Computed values

crystal; symmetry; method; result
Ta4ZnS8; No. 216; r2SCAN; "shortest Zn–S bond length 2.33 Å; shortest Ta–S bond length 2.41 Å"
NaNpSn2Cl8; P-1; r2SCAN+U; volume magnetization μ_0M 0.13 T
Al3PdCa3; No. 12; r2SCAN; "hyperbolic bandwidth 0.00 eV; average interband ε₂ between 800 and 2500 nm 34"
RbSrMnBr5; C2/c; r2SCAN+U+rVV10; "electron mass parallel to the b-axis 0.37 m_0; effective mass of electrons at an angle of 14° to the normal of the (100) plane 0.38 m_0; conduction-band effective mass at 14° from the c axis 0.42 m_0"
Y3Cu2Ga7; R-3m; r2SCAN; "σ_abs/V for a small spherical nanoparticle in water at λ = 400–700 nm 9.3 μm²/μm³; σ_abs/V for a small spherical nanoparticle in water at λ = 700–1350 nm 3.7 μm²/μm³"
AlPt2Sc; No. 47; r2SCAN; "σ_abs/V for a small spherical nanoparticle in water at λ = 400–700 nm 21 μm²/μm³; σ_abs/V for a small spherical nanoparticle in water at λ = 700–1350 nm 5.5 μm²/μm³"
GaZn2PtLa; No. 44; r2SCAN; "stiffness coefficient c44 41.1 GPa; stiffness coefficient c55 34.5 GPa; stiffness coefficient c66 9.0 GPa"
anti-Ruddlesden–Popper Ba4As2O; -; HSE06; "calculated min. direct gap 1.24 eV; calculated band gap with SOC 1.16 eV"
Tl2RbBrF2; No. 11; HSE06; calculated bandgap energy 3.77 eV
Re3S4Br; No. 14; r2SCAN; "mean Re Bader volume 13.5 Å³; mean S Bader volume 26.2 Å³; mean Br Bader volume 35.6 Å³"
Sn4La3; No. 63; r2SCAN; "stiffness coefficient c11 89.0 GPa; stiffness coefficient c12 39.3 GPa; stiffness coefficient c13 39.9 GPa; stiffness coefficient c22 106 GPa; stiffness coefficient c23 32.3 GPa; stiffness coefficient c33 93.3 GPa"
UMn2K2S6; No. 12; r2SCAN; "mean net atomic charge of K from Bader analysis 0.82 e; mean net atomic charge of Mn from Bader analysis 1.33 e; mean net atomic charge of U from Bader analysis 2.17 e; mean net atomic charge of S from Bader analysis -1.08 e"